DFT results

crystal, space group, theory, remark, result
Cu2MgSiSeS3, Cm, TASK, -, calculated difference between the minimum direct gap and the fundamental gap with the TASK functional 0.00 eV
BiSb₂S₃, P3̄m1, rev-vdW-DF2, -, theoretical density 5.78 g cm⁻³; energy relative to competing phases 39 meV atom⁻¹; density of states at the Fermi level 0.08 per eV per atom
SmPd₂Ga₃, P6/mmm, r²SCAN with the coupling to phonons, -, "Sommerfeld coefficient γ (r2SCAN, SOC-corrected where applicable) 7.40 mJ/(mol K²)"
silver tellurite, P2₁/c, HSEsol, -, calculated band gap E_g 3.14 eV
BaCaMgAs₂, Cmc2₁, r2SCAN, -, r2SCAN high-frequency relative permittivity 8.09
MnCo₄Ga₅, P4/mmm, r²SCAN+DMFT at 600 K with a fixed double counting, sensitive to the assumed scattering, "S²σ (paramagnetic, DMFT, T = 600 K) 8.0 μW/(cm K²)"
Ba₆IrPd₂, Pnnm, r2SCAN, -, atomic volume 44.2 Å³/atom
PrCdPO, R3̄m, r²SCAN+rVV10, -, rigidity modulus 49 GPa; modulus of elasticity 124 GPa